Computed values

niobium chromium boride (NbCrB<sub>4</sub>) [P6/mmm, No. 191]; r²SCAN; formation energy per atom: -0.57 eV atom⁻¹
LaBiO<sub>2</sub>Te [I4mm, No. 107]; r2SCAN+D4, harmonic; min ω<sub>opt</sub>(Γ) (r2SCAN, < 0 if imaginary): 45 cm^-1; ω<sub>max</sub>(Γ) (r2SCAN, no LO-TO splitting): 413 cm^-1; softest cell-doubling zone-boundary phonon in r2SCAN (imaginary frequencies given as negative): 13 cm^-1; frequency of the most unstable phonon mode from r2SCAN (negative, or 0 if all modes are stable): 0 cm^-1; highest r2SCAN phonon frequency: 510 cm^-1; mode-averaged phonon frequency ω<sub>avg</sub> from the r2SCAN meta-GGA: 201 cm^-1
tantalum vanadium cobalt boride (TaVCoB<sub>5</sub>) [Cmcm, No. 63], compare: mixture; BEEF-vdW against the same mixture; formation energy from competing phases (BEEF-vdW): 44 meV/atom
thallium lead tin sulfide (Tl<sub>2</sub>PbSnS<sub>4</sub>) [P2<sub>1</sub>2<sub>1</sub>2, No. 18]; r2SCAN+rVV10; theoretical density: 6.62 g/cm3; decomposition energy (negative if stable): 19 meV/atom; crystal binding energy relative to isolated atoms: 3.48 eV atom⁻¹